Computed values

## HfLi₂O₆W (C2), under uniaxial strain of -0.8% in the [001] direction
CHGNet 0.3.0 (machine-learned potential) results
E_strained − E_unstrained: 0.173 meV/atom
uniaxial stress σ (positive in tension): -0.562 GPa

## Cd₃S₄Se₂Zn₃ (P3m1), -2% isotropic strain within the (0001) plane
PET-MAD-S 1.6 (machine-learned potential) results
E_strained − E_unstrained: 6.222 meV/atom
average of the two in-plane principal stresses (tension taken as positive): -2.172 GPa